Computed values

Sn3Si2GeN8 in Cm (at 10 GPa) was studied in HSE06, where its calculated minimum direct band gap equals 2.661 eV and its hole effective mass m$_{h}$* harmonically averaged over directions equals 0.693 m0.
Within r2SCAN, BaCaBiBr in R$\bar{3}$m is found to have a calculated minimum direct band gap of 2.296 eV.
Within HSE06, Ca$_{2}$CuAgCoO$_{2}$S$_{2}$ in I$\bar{4}$m2 (remark: doubtful: the run may have ended in a false, metastable or unconverged electronic or spin state) is found to have a calculated band-gap energy of 0.00 eV.
Y$_{4}$BiTe$_{3}$ in Fmmm was studied in PBEsol, where its volume per atom equals 28.7 Å^3/atom.